bare Mo(110) slab, surface Mo atom (bonded to H and 10 Mo; level with the adsorbate-free surface's top heavy atom; one of 3 alike) beside the adsorbed product of the step aniline → NHPh* + H* (aniline dissociates at a bond to H), adsorbate coverage of 0.89 per nm² by r2SCAN ΔSCF on r2SCAN+rVV10 geometries (remark: its lab check passed, but had no case like this; the product may have lower forms) -> binding energy Eb of the molybdenum 3d5/2 level with respect to the Fermi energy after calibration to one experimental line 227.73 eV, Mo 3d5/2 CLS relative to the substrate component -0.17 eV, initial-state part of BE(Mo 3d5/2) − BE(substrate Mo 3d5/2) -0.08 eV, Mo 3d5/2 XPS shift due to final-state effects, measured from the substrate's own peak -0.09 eV